First-principles data

CaTe, (110) film, about 9 Å thick, with Mg for the outermost Ca / DFT (PBE) / electron affinity: 4.1 eV
Al₂InPAs₂ (Cm) / DFT (PBEsol) (remark: doubtful) / hole mass (harmonic mean over directions): 0.213 m_e
CaF2-type CoSi₂, (111)-oriented surface, slab thickness = 9.2 Å / DFT (LDA) (remark: doubtful: it includes the strain energy of another functional's geometry) / surface energy: 1.9 J/m2
Ni (Fm-3m), substitutional iron, 1 of 27 replaced / DFT (PBE) / lattice constant a: 3.520 Å / mean distance from the doped site to its 12 nearest neighbours: 2.483 Å / change in volume per atom: 0.257 %
GaInAsSb (R3m), neutral gallium vacancy, cell size N_atoms = 28 / DFT (PBE) / density of states within about 0.4 eV of the Fermi level: 0.310 states/eV per atom
GaIn₃Se₃S (P3m1), iodine atom occupying a selenium lattice site (site 2 of 3), 1 of 12 replaced / rev-vdW-DF2 (remark: doubtful: the moment doesn't fit the electron count, so bands are partly filled on this k-mesh) / net spin moment of the cell: 0.556 μB / largest spin moment on one atom: 0.043 μB
LiO (P-62m), nitrogen atom occupying an oxygen lattice site (site 2 of 2), 1 of 18 replaced / DFT (PBEsol) / lattice constant a: 5.334 Å / lattice constant c: 3.944 Å / mean distance from the doped site to its nearest neighbour: 1.411 Å / change in volume per atom: 0.571 %
BiSbSeTe2 (R3m), As substituting for Se, 1 in 7 / MACE-MPA-0+D3(BJ) (machine-learned potential) / substitution energy: 1.0 eV